## CdBeZn2O4 (No. 121)
DFT-PBEsol results
ΔHf: -1.65 eV atom⁻¹

## RbKPdBrCl3 (No. 6)
DFT-PBEsol results
ΔHf: -1.39 eV atom⁻¹

## Hf2TaMo3 (No. 99)
DFT-r2SCAN results
ΔHf: -0.08 eV atom⁻¹

## Cu2Ni2AgAuIn4 (No. 8)
PET-OMat-S (machine-learned potential) results
ΔHf: -0.09 eV atom⁻¹

## RuRhP (No. 216)
DFT-r2SCAN results
ΔHf: -0.61 eV atom⁻¹

## CaMgSe2 (R3m)
DFT-PBEsol results
ΔHf: -1.57 eV atom⁻¹

## Sc3Li2Zn (No. 123)
MS-PBEl results
ΔHf: -0.01 eV atom⁻¹

## TiMo3S6Te2 (No. 156)
r2SCAN-L results
remark: doubtful: it includes the strain energy of another functional's geometry
ΔHf: -0.84 eV atom⁻¹

## Ti4Nb4Se3S (No. 107)
SevenNet-l3i5 (machine-learned potential) results
remark: doubtful: it includes the strain energy of another functional's geometry
ΔHf: -0.70 eV atom⁻¹

## MgHgBeS3 (Imm2)
DFT (LDA) results
remark: doubtful: it includes the strain energy of another functional's geometry
ΔHf: -0.90 eV atom⁻¹

## MoCo2Au2 (No. 164)
DFT-HSE06 results
ΔHf: 0.12 eV atom⁻¹

## Zr2NbCN (No. 5)
MACE-MPA-0 (machine-learned potential) results
ΔHf: -0.99 eV atom⁻¹

## HfTa2W3 (No. 164)
PET-OMat-S (machine-learned potential) results
ΔHf: 0.04 eV atom⁻¹

## BaPtSe6 (No. 2)
MS2 results
remark: doubtful: it includes the strain energy of another functional's geometry
ΔHf: -0.58 eV atom⁻¹

## Fr2Li2Hg2TeSe3 (No. 5)
DFT-PBEsol results
ΔHf: -0.85 eV atom⁻¹

## Ni2AuAl (No. 123)
SevenNet-0 (machine-learned potential) results
ΔHf: -0.36 eV atom⁻¹

## Ta3Si (No. 221)
DFT-r2SCAN results
ΔHf: -0.18 eV atom⁻¹
observed: Ta3Si (P42/n): formation enthalpy = -36.9 kcal/mol (298 K)

## Pd2AgSn2 (No. 164)
AM05 results
ΔHf: -0.40 eV atom⁻¹

## Co4Al3Ge (No. 123)
DFT-PBEsol results
ΔHf: -0.50 eV atom⁻¹

## LiSr2AgSb2 (No. 187)
r2SCAN+D4 results
ΔHf: -0.99 eV atom⁻¹

## AlPSSe3 (No. 1)
DFT-HSE06 results
remark: doubtful: it includes the strain energy of another functional's geometry
ΔHf: -0.51 eV atom⁻¹

## Mn3PdPt2Ni6 (No. 12)
DFT-HSE06 results
remark: doubtful: the cell isn't fully relaxed
ΔHf: -0.44 eV atom⁻¹

## Ba3SrN4Br2 (No. 1)
rev-vdW-DF2 results
remark: doubtful: it includes the strain energy of another functional's geometry
ΔHf: -1.34 eV atom⁻¹

## La2AlGe (No. 38)
DFT (LDA) results
remark: doubtful: it includes the strain energy of another functional's geometry
ΔHf: -0.64 eV atom⁻¹

## LiLaNCl (No. 160)
DFT-r2SCAN results
ΔHf: -1.76 eV atom⁻¹

## Ta4Rh3 (No. 191)
DFT-PBEsol results
ΔHf: -0.39 eV atom⁻¹

## BeMg3Te4 (No. 121)
MS-B86bl results
ΔHf: -0.78 eV atom⁻¹

## In3GaSbAs3 (No. 38)
DFT-PBEsol results
ΔHf: -0.18 eV atom⁻¹

## Ge3Si (No. 51)
r2SCAN+SOC results
ΔHf: 0.01 eV atom⁻¹

## Mo4Al3Pt (No. 35)
r2SCAN+SOC results
ΔHf: -0.24 eV atom⁻¹

## Sr2MgGa7 (No. 21)
DFT-r2SCAN results
ΔHf: -0.47 eV atom⁻¹

## TaNbWSi6 (No. 42)
rSCAN results
ΔHf: -0.36 eV atom⁻¹